Simulation summary

Formula & Symmetry & Case & Theory & Typical nearest-neighbour Ag–Ag separation [Å] & Typical separation of Ag from its nearest Cu neighbour [Å] & Typical separation of Ag from its nearest Al neighbour [Å] & Typical nearest-neighbour Cu–Cu separation [Å] & Typical separation of Cu from its nearest Al neighbour [Å] & Typical nearest-neighbour Al–Al separation [Å] \\
\hline
copper dialuminide & #140 & randomly distributed Ag_Al substitutional defects, 2.9 defects per 100 lattice sites, i.e. 4% of the Al sublattice & DFT-PBEsol & 4.91 & 2.67 & 2.67 & 2.39 & 2.54 & 2.71 \\